{"compound": "reaction Sc(N(CH3)2)3* → Sc(CH3NCH2)(N(CH3)2)2* + H* on Al/Sc-terminated Al3Sc(111) precovered with 10.3 H per nm²", "system": "A = 2.03 nm²", "method": "harmonic transition-state theory on optB88-vdW//rev-vdW-DF2", "remark": "the same calculation in rev-vdW-DF2 missed its lab check on clean surfaces' barriers; the surface itself rearranges; may be too fast, as any rise to the separated fragments isn't counted", "log10(k_1/s⁻¹), forward step, T = 200 °C": 1.7, "log10(k_1/s⁻¹), forward step, T = 300 °C": 3.6, "log10(k_1/s⁻¹), forward step, T = 400 °C": 5.0}
{"compound": "the reaction CH2C(C)CH2* → CH2C(C)CH* + H* on Al/Ru-terminated RuAl(110)", "method": "harmonic transition-state theory on r2SCAN+rVV10//rev-vdW-DF2", "remark": "the same calculation in rev-vdW-DF2 missed its lab check on barriers; the slab's lower magnetic state isn't used", "log10(k_1/s⁻¹), forward step, T = 200 °C": 7.5, "log10(k_1/s⁻¹), forward step, T = 300 °C": 8.4, "log10(k_1/s⁻¹), forward step, T = 400 °C": 9.1, "300 °C reverse rate constant per site at unit coverages, log10(k/s⁻¹)": 6.0}
{"compound": "the reaction Al(C2H5)2(dmap)* → Al(C2H5)2* + dmap* on Al-terminated NiAl(100)", "system": "dmap: 1-dimethylamino-2-propoxide", "method": "harmonic transition-state theory on r2SCAN+rVV10//rev-vdW-DF2", "remark": "the same calculation in rev-vdW-DF2 missed its lab check on barriers", "log10(k_1/s⁻¹), forward step, T = 200 °C": 8.5, "log10(k_1/s⁻¹), forward step, T = 300 °C": 9.4, "log10(k_1/s⁻¹), forward step, T = 400 °C": 10.0, "300 °C reverse rate constant per site at unit coverages, log10(k/s⁻¹)": 5.9, "log10 of the reactive sticking probability at 300 °C": 0.0}
{"compound": "Ta(CH₃OH)(CH₃O)₄(NH₂)* → Ta(CH₃O)₄(NH₂)* + CH₃OH* on TaN(10-11) (ε phase, N-term.)", "method": "harmonic transition-state theory on rev-vdW-DF2", "remark": "this method missed its lab check on barriers", "log10(k_1/s⁻¹), forward step, T = 200 °C": 9.3, "log10(k_1/s⁻¹), forward step, T = 300 °C": 9.7, "log10(k_1/s⁻¹), forward step, T = 400 °C": 10.1}
{"compound": "reaction MoCp2Cl2* → MoCp2Cl* + Cl* on Mo(110) precovered with 9.1 NH per nm²", "system": "A = 1.75 nm²", "method": "harmonic transition-state theory on optB88-vdW//rev-vdW-DF2", "remark": "the same calculation in rev-vdW-DF2 missed its lab check on clean surfaces' barriers; the layer rearranges into a higher form than its reference, and a lower one may exist; an adsorbed state may be short-lived; the layer has a lower arrangement that the search missed; may be too fast, as any rise to the separated fragments isn't counted", "log10(k_1/s⁻¹), forward step, T = 200 °C": 12.1, "log10(k_1/s⁻¹), forward step, T = 300 °C": 12.2, "log10(k_1/s⁻¹), forward step, T = 400 °C": 12.3}
{"compound": "loss of N(CH₃)₂ from Al(N(CH₃)₂)2(EtCp)* to give Al(N(CH₃)₂)(EtCp)* and N(CH₃)₂* on the mixed Al/Co termination of CoAl(110)", "method": "harmonic transition-state theory on RPBE//rev-vdW-DF2", "remark": "an adsorbate's ring lies on the surface, and has nearly left its metal", "log10(k_1/s⁻¹), forward step, T = 200 °C": -0.4, "log10(k_1/s⁻¹), forward step, T = 300 °C": 1.8, "log10(k_1/s⁻¹), forward step, T = 400 °C": 3.4, "300 °C reverse rate constant per site at unit coverages, log10(k/s⁻¹)": -0.9}
{"compound": "the reaction AlH(CH3)2* → AlH(CH3)* + CH3* on Al-terminated Al3Ti(110) precovered with 15.0 F per nm²", "system": "1.4 nm² cell", "method": "harmonic transition-state theory on rev-vdW-DF2", "remark": "this method missed its lab check on clean surfaces' barriers; the surface itself rearranges; an adsorbed state may be short-lived; the layer has a lower arrangement that the search missed; the barrier may be too high, as the path starts above the reactants' lowest state; the saddle has no imaginary mode on a rigid slab; the layer rearranges into a higher form than its reference, and a lower one may exist; may include a further rebuilding of the surface; the saddle is mainly another motion than the bond's breaking", "log10(k_1/s⁻¹), forward step, T = 200 °C": -4.7, "log10(k_1/s⁻¹), forward step, T = 300 °C": -1.8, "log10(k_1/s⁻¹), forward step, T = 400 °C": 0.3}
{"compound": "the reaction CNH2* → NH2* + C* on Al-terminated Ni2Al3(10-11)", "method": "harmonic transition-state theory on optB88-vdW//rev-vdW-DF2", "remark": "the same calculation in rev-vdW-DF2 missed its lab check on barriers", "log10(k_1/s⁻¹), forward step, T = 200 °C": 8.2, "log10(k_1/s⁻¹), forward step, T = 300 °C": 9.1, "log10(k_1/s⁻¹), forward step, T = 400 °C": 9.8, "300 °C reverse rate constant per site at unit coverages, log10(k/s⁻¹)": -5.6}